Calculated properties

## α-Bi2Se3, S dopant on a Se site (S_Se) (6-fold site), substitution level 1/21
PBEsol+D3(BJ) results
remark: doubtful: it includes the strain energy of another functional's geometry
energy of substitution: -0.24 eV

## ScSeS [C2/m], (110) surface, 14.5 Å film
vdW-DF3-opt2 results
ionization potential: 4.53 eV